Calculated properties

Formula & System & Method & Remark & Shift in adsorption energy vs. the clean surface (positive if weaker) [eV] \\
\hline
MoOCl$_{3}$ on Zn-precovered Mo(110) (14.3 Zn/nm²) & supercell area of 1.12 nm² & optB88-vdW//rev-vdW-DF2 & the same calculation in rev-vdW-DF2 missed its lab check on clean surfaces; an adsorbed state may be short-lived; it may split as it lands & 3.38 \\
CH$_{3}$CH$_{2}$OH on Ru(0001) precovered with C5HF6O2 (hfac) at 1.3 per nm² & 1.59 nm² cell, hfac: hexafluoroacetylacetonate & optB88-vdW//rev-vdW-DF2 & the same calculation in rev-vdW-DF2 missed its lab check on clean surfaces; the clean surface's cell may differ in width & -0.58 \\